DFT results

r²SCAN shifted to the HSE06 gap gives Cs2HgCdF6 (Fm-3m) a lowest photon energy with direct absorption coefficient α_dir ≥ 10 μm⁻¹ of 5.83 eV, a linear absorption coefficient (direct transitions, 589 nm) of 0.00 per μm and an ideal solar conversion efficiency of a 0.5 micron thick PV cell without phonon-assisted absorption of 0.0 %.

r²SCAN shifted to the HSE06 gap predicts that LiCu₃ZrSe₄ (lithium copper zirconium selenide) (P4̄3m, no. 215) has a lowest photon energy with direct absorption coefficient α_dir ≥ 10 μm⁻¹ of 3.47 eV, a linear absorption coefficient (direct transitions, 589 nm) of 0.00 per μm and an ideal solar conversion efficiency of a 0.5 micron thick PV cell without phonon-assisted absorption of 5.2 %.

r²SCAN+U shifted to the HSE06 gap gives O₁₀P₃V₂ (P2₁/m, no. 11) a lowest photon energy with direct absorption coefficient α_dir ≥ 10 μm⁻¹ of 1.66 eV and an ideal solar conversion efficiency of a 0.5 micron thick PV cell without phonon-assisted absorption of 16.5 %.

r²SCAN shifted to the HSE06 gap gives Ba2TiPoO6 (Fm-3m) a lowest photon energy with direct absorption coefficient α_dir ≥ 10 μm⁻¹ of 4.50 eV, a linear absorption coefficient (direct transitions, 589 nm) of 0.00 per μm and an ideal solar conversion efficiency of a 0.5 micron thick PV cell without phonon-assisted absorption of 1.4 %.

r²SCAN+U shifted to the HSE06 gap gives K₂LiFeCl₆ (potassium lithium iron chloride) (Fm3̄m, no. 225) a lowest photon energy with direct absorption coefficient α_dir ≥ 10 μm⁻¹ of 3.40 eV, a linear absorption coefficient (direct transitions, 589 nm) of 0.00 per μm and an ideal solar conversion efficiency of a 0.5 micron thick PV cell without phonon-assisted absorption of 3.5 %.

r²SCAN+U shifted to the HSE06 gap predicts that Fr₂NaFeF₆ (francium sodium iron fluoride) (Fm3̄m, no. 225) has a lowest photon energy with direct absorption coefficient α_dir ≥ 10 μm⁻¹ of 5.91 eV, a linear absorption coefficient (direct transitions, 589 nm) of 0.00 per μm and an ideal solar conversion efficiency of a 0.5 micron thick PV cell without phonon-assisted absorption of 0.0 %.

r²SCAN shifted to the HSE06 gap predicts that Na2MoO4 (Fd-3m) has a lowest photon energy with direct absorption coefficient α_dir ≥ 10 μm⁻¹ of 6.00 eV, a linear absorption coefficient (direct transitions, 589 nm) of 0.00 per μm and an ideal solar conversion efficiency of a 0.5 micron thick PV cell without phonon-assisted absorption of 0.0 %.

r²SCAN shifted to the HSE06 gap predicts that Na6HgCl8 (Fm-3m) has a lowest photon energy with direct absorption coefficient α_dir ≥ 10 μm⁻¹ of 5.29 eV, a linear absorption coefficient (direct transitions, 589 nm) of 0.00 per μm and an ideal solar conversion efficiency of a 0.5 micron thick PV cell without phonon-assisted absorption of 0.0 %.